Task: estimate the PBEsol result for Ti2NbAlC2 in P3m1 (at 12 GPa).
Answer: electronic DOS in a window of about ±0.4 eV centered on the Fermi energy 0.313 states/eV per atom

Task: estimate the LDA result for trigonal AsBi<sub>2</sub>ClSc<sub>2</sub> in P3m1 (on the lattice of Lu2Bi2AsCl).
Answer: electronic DOS in a window of about ±0.4 eV centered on the Fermi energy 0.758 states/eV per atom

Q: What does PBE give for VCoSi in Pnma?
A: The electronic DOS in a window of about ±0.4 eV centered on the Fermi energy is 0.788 states/eV per atom.

Q: What does rev-vdW-DF2 give for Sc2Ge2Te5 in P3m1 (P3m1 order with 14% unlike pairs)?
A: The electronic DOS in a window of about ±0.4 eV centered on the Fermi energy is 0.364 states/eV per atom and the energy measured from that of the P-3m1 ordering with an unlike-pair fraction of 29% is 21.90 meV atom⁻¹.

Q: What does PBEsol give for rhombohedral Sn<sub>3</sub>Te<sub>8</sub>Zr in R-3m?
A: The electronic DOS in a window of about ±0.4 eV centered on the Fermi energy is 0.616 states/eV per atom, the Voigt–Reuss–Hill shear modulus is 6.47 GPa, the E<sub>Hill</sub> is 18.09 GPa, the elastic stiffness constant C<sub>11</sub> is 40.09 GPa, the elastic stiffness constant C<sub>12</sub> is 25.95 GPa and the elastic stiffness constant C<sub>13</sub> is 24.84 GPa.

Q: What does vdW-DF-C09 give for monoclinic HfN<sub>7</sub>Nb<sub>4</sub>Ta<sub>2</sub> in Cm?
A: The electronic DOS in a window of about ±0.4 eV centered on the Fermi energy is 0.363 states/eV per atom.

Q: What does rev-vdW-DF2 give for monoclinic B<sub>6</sub>N<sub>5</sub>Sb in Cm?
A: The electronic DOS in a window of about ±0.4 eV centered on the Fermi energy is 0.078 states/eV per atom.

Q: What does r2SCAN+D3(BJ) give for W2Sn2S5Te3 in P3m1?
A: The electronic DOS in a window of about ±0.4 eV centered on the Fermi energy is 0.218 states/eV per atom.

Task: estimate the r2SCAN result for monoclinic GeBiSbTe4 in C2/m, monoclinic (+1% isotropic strain within the (001) plane) (remark: doubtful: the average over energy may be far from the value at the Fermi level itself, and can even change the other way).
Answer: electronic DOS in a window of about ±0.4 eV centered on the Fermi energy 0.394 states/eV per atom

Q: What does PBEsol give for tetragonal MgO<sub>4</sub>V<sub>2</sub> in I4<sub>1</sub>/amd (-0.5% biaxial strain in the (001) plane)?
A: The electronic DOS in a window of about ±0.4 eV centered on the Fermi energy is 0.612 states/eV per atom, the strain energy is 0.274 meV atom⁻¹ and the average in-plane stress (tensile positive) is -1.089 GPa.

Task: estimate the PBE result for Ba2CuCrF8 in Fmmm (remark: doubtful).
Answer: electronic DOS in a window of about ±0.4 eV centered on the Fermi energy 0.389 states/eV per atom and spin polarization ratio near the Fermi energy 43.35 %

Task: estimate the AM05 result for rhombohedral Al<sub>4</sub>C<sub>5</sub>HfZr in R3m (-0.75% uniaxial strain along [11-20]).
Answer: electronic DOS in a window of about ±0.4 eV centered on the Fermi energy 0.158 states/eV per atom

Task: estimate the PBE result for orthorhombic C<sub>2</sub>N<sub>3</sub>Nb<sub>6</sub>Si in Amm2 (+0.8% uniaxial strain along [001]).
Answer: electronic DOS in a window of about ±0.4 eV centered on the Fermi energy 0.519 states/eV per atom, strain energy 0.502 meV atom⁻¹ and uniaxial stress (tension positive) 1.914 GPa

Q: What does r2SCAN give for cubic LiMn<sub>2</sub>Te<sub>4</sub> in Fd-3m (spins alternating (001) planes)?
A: The electronic DOS in a window of about ±0.4 eV centered on the Fermi energy is 0.434 states/eV per atom and the maximum site-projected spin moment is 3.739 μB.

Q: What does optB88-vdW give for orthorhombic Al<sub>8</sub>Co<sub>3</sub>Ru<sub>5</sub> in Pmmm (+1.12% shear strain between [010] and [001])?
A: The electronic DOS in a window of about ±0.4 eV centered on the Fermi energy is 0.592 states/eV per atom.

Q: What does r2SCAN give for hexagonal Co<sub>6</sub>Ge<sub>3</sub>Si<sub>3</sub>Zr in P-6m2 (+1.6% uniaxial strain along [1-100], other dimensions held)?
A: The electronic DOS in a window of about ±0.4 eV centered on the Fermi energy is 0.572 states/eV per atom, the strain energy is 3.171 meV atom⁻¹ and the uniaxial stress (tension positive) is 5.194 GPa.

Task: estimate the revTPSS result for trigonal SSe<sub>5</sub>Sn<sub>4</sub>Te<sub>2</sub> in P3m1.
Answer: electronic DOS in a window of about ±0.4 eV centered on the Fermi energy 0.264 states/eV per atom

Task: estimate the PBE result for monoclinic F<sub>2</sub>LiN<sub>2</sub>Sc in P2<sub>1</sub>/c.
Answer: electronic DOS in a window of about ±0.4 eV centered on the Fermi energy 0.411 states/eV per atom

Q: What does PBE give for Mn3PtTe4 in C2/m (spins ferromagnetic)?
A: The electronic DOS in a window of about ±0.4 eV centered on the Fermi energy is 0.750 states/eV per atom, the spin polarization ratio near the Fermi energy is -24.74 % and the maximum site-projected spin moment is 3.411 μB.

Task: estimate the LDA result for Ti2Se3Te in P-3m1.
Answer: electronic DOS in a window of about ±0.4 eV centered on the Fermi energy 0.417 states/eV per atom

Q: What does r2SCAN+rVV10 give for hexagonal Laves phase Os<sub>2</sub>Zr?
A: The electronic DOS in a window of about ±0.4 eV centered on the Fermi energy is 0.854 states/eV per atom.

Task: estimate the r2SCAN result for Li3Ni3TeO8 in R-3m.
Answer: electronic DOS in a window of about ±0.4 eV centered on the Fermi energy 0.195 states/eV per atom, spin polarization ratio near the Fermi energy 91.99 % and maximum site-projected spin moment 1.428 μB

Q: What does LAK give for VRu2TaO8 in Cmm2?
A: The electronic DOS in a window of about ±0.4 eV centered on the Fermi energy is 0.394 states/eV per atom.

Task: estimate the SCAN result for Li8WO6 in R-3 (remark: doubtful).
Answer: electronic DOS in a window of about ±0.4 eV centered on the Fermi energy 0.423 states/eV per atom